DFT results

With r2SCAN, we obtain for an O atom (bonded to 1 In and 2 Zn at 1.89 to 2.04 Å) in amorphous phase of In-Ga-Zn-O with 1:3:2 cation stoichiometry (defect-free, quenched sample 8) (remark: such values missed their lab check; a learned potential made the glass) a quadrupole coupling C_Q of ¹⁷O of 5.56 MHz and a field-gradient asymmetry η of 0.35.
With r2SCAN, we obtain for zb-Zn₀.₆₇Mg₀.₃₃O with 8.33% Se on the anion sublattice (stress-free, one quasi-random Zn32Mg16O44Se4 cell) (remark: the same calculation in HSE06 missed its lab check) a computed band gap (counting any defect levels) of 1.19 eV.
Calculations on a SnS-type SnGeSSe monolayer in which Ge and Se sit on the upper side and Sn and S on the lower side (in a form with the polar displacement along the diagonal, on its own relaxed lattice) with r2SCAN+rVV10 (remark: not checked against measurements) yield an energy relative to the polar form of 54.39 meV per 4-atom cell.
With r2SCAN+rVV10, we obtain for the band of the Si-N stretch of NH2 bonded to Si (2 modes per cell) at the reacting site after the step N-H* + HfCl4 → N-HfCl3* + HCl on β-Si3N4(10-10) with 4.5 NH2 and 4.5 NH per nm² (1.3 nm² cell) (remark: the product may have lower forms) a mean length of the stretching bonds of 1.730 Å and a Cartesian force constant between the bond's two atoms (along the bond) of 19.8 eV/Å².
With LAK on r2SCAN geometries, we obtain for an In atom (bonded to 5 O and 1 H; to 6 O without the defect; 2.07 Å from the defect) at an O vacancy holding one H (charge -1; as H on metal; the missing O was bonded to 2 In and 2 Zn; nearest metals Zn at 1.9 Å, In at 1.9 Å, Zn at 2.1 Å, In at 2.4 Å and Zn at 2.7 Å) in a-InZnO (In:Zn = 1:3) (remark: such values missed their lab check, which had only other elements; a learned potential made the glass; it may ionize in a larger cell; metals trap two of the electrons, and in HSE06 such forms are almost never as stable as charge +1) a quadrupole coupling C_Q of ¹¹⁵In of 150 MHz.
Calculations on Ag at the Ir(111)/β-Si₃N₄(0001) coincidence interface (one solute atom per 1.60 nm², matched at 25:3 surface cells, rotated by 30°, Si3N4 strained by 3.2% and 3.2%) with r2SCAN (remark: not checked against measurements; an idealized interface, with no sites tried inside the Si3N4; the fracture surfaces are metastable) yield a free-surface segregation energy from a substitutional site in bulk Ir (negative if bound) (solute on the Ir fracture surface) of -1.47 eV.
With r2SCAN on HSE06 geometries, we obtain for the titanium-boron pair (Ti_{Mg}–B_{Mg}) in MgO (charge +1, spin 1, about C1 symmetry, nucleus: O with 5 Mg at 2.08 to 2.12 Å and 1 Ti at 2.18 Å, 2.18 Å from the atom with the most spin) (remark: in a test radical the isotropic part was over 25% off the all-electron value) an isotropic ¹⁷O hyperfine coupling a of -3.15 MHz and an axial ¹⁷O hyperfine coupling b (A∥ = a + 2b) of -2.56 MHz.
With r2SCAN+rVV10//rev-vdW-DF2, we obtain for Rh(CF3C(O)CC(CF3)O) adsorbed on Rh(100) (remark: the same calculation in rev-vdW-DF2 missed its lab check; a bond is so stretched that an adsorbate may be little more than its pieces; a ligand is bound by another atom than usual) a formation energy (against Rh(s), H2O(g), CH4(g), HF(g) and H2(g)) of 9.30 eV.
With r2SCAN+rVV10, we obtain for the reaction O-Co(iPr-amd)* + H2S → O-Co(SH)* + HiPr-amd (co-reactant's ligand exchange; following O-H* + Co(iPr-amd)2 → O-Co(iPr-amd)* + HiPr-amd; the grafted Co is bonded to one O and one OH of the surface; iPr-amd = N,N'-diisopropylacetamidinato) on hydroxylated (101) surface of α-cristobalite SiO₂, 4.9 OH nm⁻², all single silanols (1.63 nm² cell) (remark: this method missed its lab check on barriers; the reference surface isn't in its lowest form; the reference surface relaxed to a lower form) an activation barrier (from the adsorbed state) of 0.14 eV, a transition-state energy (relative to the separated reactants) of -0.36 eV, a reverse barrier (from the adsorbed products) of 0.60 eV and an overall barrier (largest rise from any state to a later one, desorption included) of 1.28 eV.
Calculations on an O atom (bonded to 2 In and 1 Ga; 3.43 Å from the defect) at an O vacancy holding two H (charge 0; as two H on metals; the missing O was bonded to 1 In and 2 Ga; nearest metals Ga at 2.0 Å, Ga at 2.2 Å, In at 2.3 Å, Ga at 2.8 Å and Ga at 3.5 Å) in a-InGaO (In:Ga = 1:2) with r2SCAN (remark: not checked against measurements; a learned potential made the glass; with the core hole its sign may differ) yield an initial-state O 1s binding-energy shift (relative to its element's mean in the defect-free film) of -0.78 eV and an initial-state O 1s binding-energy shift (relative to the same atom without the defect) of 0.01 eV.
Calculations on vacancy-compensated In-doped ZrO₂ in the antipolar Pbca structure, 6.25% In on cation sites, 1.56% V_O on O sites (clamped to the polar phase's (001) plane at -2% biaxial strain, in its own lowest orientation, one quasi-random Zr30In2O63 cell) with PBEsol (remark: not checked against measurements) yield a computed band gap (counting any defect levels) of 3.43 eV.
Calculations on the aqueous cleavage of the Si-Ge bond of Si(OH)2F-GeH3 (a cluster model of SiGe) by HF2⁻ (3 further explicit waters, etchant at 1 mol/L, associative path) with ωB97M-V/C-PCM//B3LYP-D4 (remark: this method missed its lab check) yield a Gibbs energy of the product complex relative to the separated reactants (25 °C) of -105.8 kJ/mol.
Calculations on an O atom (of a hydroxyl; neighbours In at 2.10 Å (which has 6 O), In at 2.27 Å (6 O), In at 2.48 Å (7 O); H at 0.973 Å; 0.97 Å from the defect) at interstitial H (charge +1; as a hydroxyl; nearest metals In at 2.4 Å, In at 2.4 Å, In at 2.5 Å, In at 2.7 Å and In at 3.5 Å) in In₂O₃ in the amorphous state (1 eV broadening, energy scale calibrated to ZnO's measured peak) with r2SCAN with a full core hole (remark: such values missed their lab check; a learned potential made the glass; the structure isn't a minimum in HSE06) yield an onset of the O K-edge absorption (where the cross-section reaches 0.25 Mb) of 533.56 eV, a centroid of the O K-edge absorption (over 528 to 548 eV) of 538.97 eV, a peak energy of the O K-edge absorption (1st of 2 peaks) of 535.7 eV and a peak energy of the O K-edge absorption (2nd of 2 peaks) of 539.7 eV.
Calculations on the reaction [Mn(H₂O)₆]³⁺ + NO₃⁻ ⇌ [Mn(HNO₃)(OH)(H₂O)₄]²⁺ + H₂O in aqueous solution (ligand, in any protonation state: nitrate) with ωB97M-V/SMD//B3LYP-D4 with no outer waters (remark: this method missed its lab check; the method's mean absolute error on like measurements is 9.3 log units) yield a log10 of the binding constant at 25 °C of 4.2 and a standard Gibbs energy of reaction at 25 °C of -24.2 kJ/mol.
With HSE06, we obtain for Pt on S's site in free-standing monolayer 1T-SnS2 (remark: a hybrid suits the metal reservoir poorly; not checked against measurements) a formation energy when neutral (from fcc Pt and α-S) of 1.56 eV.
With PBEsol on rescaled r2SCAN geometries, we obtain for an added nitrogen atom in amorphous TiN (mean over cells, without zero-point energy) (remark: not checked against measurements; a most stable site has a host atom moved to another place, and a lower one may have been missed; a learned potential made the glass) a solution energy at the most stable site (per atom, from N2 gas) of -2.22 eV.